- (10-11)-oriented hexagonal lithium nickel borate surface (space group P-6): r2SCAN+U (remark: may be polar) surface energy 0.98 J/m2
- Sc3Zr4N8 (space group P-1), (120) surface: r2SCAN surface energy 1.34 J/m2
- (11-20)-oriented rhombohedral Fe6CoGe surface (space group R3m): r2SCAN surface energy 2.21 J/m2
- (3 3 1)-oriented cubic In3AlAs4 surface (space group P-43m): r2SCAN+rVV10 (remark: may be polar) surface energy 0.94 J/m2